DFT results

compound	case	functional	remark	result
crystalline MoW in contact with a-HfO2, interfacial oxygen 2 nm⁻²	-	r2SCAN with HSE06 band edges	a learned potential made the glass; doubtful	hole barrier height 3.878 eV
MgB9N(0001) (R-3m)/TiO2(101) (P4_2/mnm) junction	-	r2SCAN+rVV10 with HSE06 band edges	-	valence band offset of MgB9N with respect to TiO2 1.98 eV; conduction band offset of MgB9N with respect to TiO2 0.96 eV
Zr(0001) on YF3(001) (β-YF3 structure)	-	r2SCAN+rVV10	-	film–substrate separation 1.83 Å
NiSi2–Si(110) interface, with segregated Pt	-	r²SCAN	-	specific interfacial energy 0.36 J m-2
crystalline Pd3Zr in contact with a-ZrO2, interfacial oxygen 2 nm⁻²	-	r²SCAN	a learned potential made the glass; this method failed its lab check	Φ_m,eff 4.245 eV
AlGa3N4(010) (Cm) [wurtzite (11-20)] covered by Sr2Ru3O10(100) (C2/m)	-	r2SCAN+rVV10 with HSE06 band edges	this method failed a lab check: a barrier's change between two metals on one substrate	electron barrier height 2.72 eV; hole barrier height 1.01 eV
Pnma NiGe(001) on Pm-3m NdHg(100)	-	r2SCAN+rVV10	-	work of separation per unit area 2.83 J m-2; minimum interfacial distance 2.74 Å; contact potential difference 1.23 eV
Ni2In3–diamond(111) interface	-	r2SCAN with HSE06 band edges	this method failed its lab check	electron barrier height 4.06 eV; hole barrier height 1.24 eV
Ba2Nb5O9(001) (P4/mmm)/Al5C3N(0001) (P6_3/mmc)	-	r2SCAN+rVV10	this method failed a lab check: work of separation	work of separation per unit area 1.35 J m-2
monolayer HfSe2 on RuO2(110)	-	r2SCAN+rVV10 with HSE06 band edges	this method failed a lab check: a barrier's change between two contacts, against spectra	electron barrier height 0.743 eV; hole barrier height 0.393 eV
LaH2–c-BN(001) interface	-	r²SCAN	-	specific interfacial energy 2.75 J m-2
RuO2(110) (P4_2/mnm)/CsHgF3(100) (Pm-3m)	-	r2SCAN+rVV10	-	minimum interfacial distance 2.04 Å; interfacial dipole 0.84 eV
I4/mmm Sr4As2O(001) on F-43m ZnSe(110)	-	r2SCAN+rVV10 with HSE06 band edges	-	valence band offset of Sr4As2O with respect to ZnSe 1.24 eV; conduction band offset of Sr4As2O with respect to ZnSe 0.64 eV
PbS(100) (Fm-3m)/CdSe(110) (F-43m) junction	-	r2SCAN+rVV10 with HSE06 band edges	-	valence band offset of PbS with respect to CdSe 0.65 eV
YNi–SiGe(110) interface	-	r2SCAN with HSE06 band edges	this method failed its lab check	electron barrier height 0.60 eV; hole barrier height 0.44 eV
ScCu2Ga–H-terminated diamond(111) interface	-	r2SCAN with HSE06 band edges	this method failed its lab check	electron barrier height 4.82 eV; hole barrier height 0.47 eV
YSi2(11-20) (P6/mmm)/Nd2O2Se(0001) (P-3m1)	-	r2SCAN+rVV10	this method failed a lab check: work of separation	work of separation per unit area 1.47 J m-2
a-Zn0.8B0.2O1.1/Si heterojunction	-	r²SCAN	a learned potential made the glass; this method failed its lab check	ρ (insulator) 4.584 g/cc; ion-clamped dielectric constant of the insulator 3.411
Rh3Se8–Ge(111) interface	-	r²SCAN	-	specific interfacial energy 0.33 J m-2
CuPd(110) on a LaOBr(001) (matlockite type) substrate	-	r2SCAN+rVV10	this method failed a lab check: a work of adhesion's change between two substrates	interface separation energy 0.60 J m-2; work of adhesion (lesser of the work of separation and twice the metal surface energy) 0.60 J m-2; contact angle θ 134 deg
Zr2Si–Si(111) interface, with segregated Pd	-	r²SCAN	-	specific interfacial energy 0.40 J m-2
MoSc in contact with a-ZrO2	-	r²SCAN	a learned potential made the glass; this method failed a lab check: effective work function on HfO₂	Φ_m,eff 3.607 eV
substitutional As at the SiO2/Si(001) interface, Si site, abrupt interface model	1.69×10¹⁴ cm⁻²	HSE06	energies inside the oxide are probably several eV too high; an idealized interface; this method failed its lab check	energy difference ΔE for Si-site substitution in bulk-like Si, measured from the main interface site 0.01 eV; energy for Si-site substitution in the second atomic layer of Si with respect to the main interfacial site 0.00 eV; E(Si site, bulk SiO2) − E(main interface site) 6.07 eV
P63/mmc BaAgSb(0001) on P63/mmc BN(0001)	-	r2SCAN+rVV10 with HSE06 band edges	-	valence band offset of BaAgSb with respect to BN 5.32 eV; conduction band offset of BaAgSb with respect to BN 0.16 eV